Calculated properties

Cs$_{3}$Pd$_{4}$PbSn in No. 8
functional: r²SCAN+rVV10
crystallographic density D$_{x}$: 5.37 g/cm³
energy relative to competing phases: 76 meV atom⁻¹
cohesive energy (E$_{coh}$): 3.23 eV/atom
density of states at the Fermi level: 0.52 per eV per atom